First-principles data

DFT (r2SCAN) gives TiRe2 in I4/mmm an elastic shear modulus of 142 GPa and an E-modulus of 367 GPa.
DFT-PBEsol gives MnFe2Al3 in P4/mmm, #123 an elastic shear modulus of 108 GPa and an E-modulus of 268 GPa.